[r2SCAN] La₄RuSb [P2₁/m]: average net Bader charge per La atom = 0.97 e, average net Bader charge per Ru atom = -2.08 e, average net Bader charge per Sb atom = -1.79 e
[r2SCAN] HfRhZnAl [F-43m]: electronic DOS at the Fermi energy = 0.33 per eV per atom
[r2SCAN] RbLi7Si2O8 [C2/m]: elastic constant C11 = 128 GPa, elastic constant C12 = 43.3 GPa, elastic constant C13 = 28.0 GPa, elastic constant C22 = 134 GPa, elastic constant C23 = 46.9 GPa, elastic constant C33 = 129 GPa
[r2SCAN] Ca₁₂PtZn₆ [Im3̄]: Pt 5d orbital occupancy per atom = 9.5, occupied Pt 5d band center relative to the Fermi level = -2.43 eV, Zn 3d orbital occupancy per atom = 10, occupied Zn 3d band center relative to the Fermi level = -7.38 eV
[r2SCAN] BaLu₂S₄ [Pnma]: Pugh's ratio B/G = 1.76, compressional wave velocity = 4.50 km/s, transverse speed of sound = 2.56 km/s, average sound speed v_avg = 2.85 km/s, Debye temperature = 292 K, glass limit of κ_lat = 0.63 W m-1 K-1
[r2SCAN+rVV10 shifted to the HSE06 gap] C₈H₇NO₂S [P2₁/c]: refractive index extrapolated to infinite wavelength = 1.76, electronic contribution to the dielectric constant = 3.11, n at 589 nm = 1.81, optical anisotropy Δn in the long-wavelength limit = 0.188, double refraction for 589 nm light = 0.225, V-number = 22
[r2SCAN+rVV10] InSnBr2Cl [Imm2]: computed band-gap energy = 0.84 eV
[r2SCAN+rVV10 shifted to the HSE06 gap] EuIn₂Se₂S₂ [Cccm]: refractive index along the a axis at 589 nm = 2.82, n_b(589 nm) = 2.53, refractive index n_c at 589 nm = 2.72
[r2SCAN] BaTiRuO₆ [P312]: splitting between the top valence band and the next same-spin band = 0.24 eV
[r2SCAN] Zr2As2SeS [Imm2]: Zr 4d orbital occupancy per atom = 2.9, As 4s orbital occupancy per atom = 1.6, occupied As 4s band center relative to the Fermi level = -10.77 eV, As 4p orbital occupancy per atom = 3.5, occupied As 4p band center relative to the Fermi level = -2.86 eV, Se 4p orbital occupancy per atom = 4.5
[r2SCAN+rVV10 shifted to the HSE06 gap] Cs₂K₂SI₂ [I4/mmm]: refractive index extrapolated to infinite wavelength = 1.72, electronic contribution to the dielectric constant = 2.94, n at 589 nm = 1.77, optical anisotropy Δn in the long-wavelength limit = 0.060, double refraction for 589 nm light = 0.076, direct absorption edge (α = 1 μm⁻¹) = 2.75 eV
[r2SCAN+rVV10] RbLiZnPo2 [I-4m2]: energy spacing of the two uppermost valence bands = 0.00 eV
[r2SCAN+rVV10] CaN2Br2 [C2/m]: N quadrupolar coupling constant C_Q (absolute value) = 5.67 MHz, highest NQR transition frequency for N = 4.26 MHz, zz component of the Br electric-field-gradient tensor in its principal axis system = -2.44 ×10²¹ V/m², Br quadrupolar asymmetry parameter η_Q = 0.07, Br quadrupolar coupling constant C_Q (absolute value) = 18.2 MHz, highest NQR transition frequency for Br = 9.13 MHz
[r2SCAN+rVV10] ReBrCl₆ [C2/c]: Br quadrupolar coupling constant C_Q (absolute value) = 961 MHz, highest NQR transition frequency for Br = 481 MHz
[r2SCAN] Sr2NiIrIn4 [Amm2]: In 5p orbital occupancy per atom = 2.3, occupied In 5p band center relative to the Fermi level = -2.61 eV
[r2SCAN] MgCuGa₂ [R3m]: average net Bader charge per Mg atom = 1.57 e, average net Bader charge per Cu atom = -0.73 e, average net Bader charge per Ga atom = -0.42 e